- O_i point defect near the interface of a-HfO2 on a-InGaZnO4, in the amorphous InGaZnO4 layer, 5.9 Å away from interface 2, 0 state bound to 1 In + 1 O + 1 Zn, -2 state to 1 Ga + 1 In + 1 Zn: HSE06 (remark: one site in one model; shallow levels aren't counted; its depth differs with its charge) thermodynamically stable charge state with EF at the valence band maximum of amorphous InGaZnO4 0.00 e, most stable charge state when EF lies at the CBM of a-InGaZnO4 -2 e